Formula & Space group & System & Functional & Result \\
\hline
VRh2Ir & P4/mmm & - & OFR2 & volume 13.4 Å³/atom \\
MgNiCuZn & F-43m & at 10 GPa & DFT (r2SCAN) & lowest optical phonon at the zone centre (negative if imaginary) 169.4 cm⁻¹ \\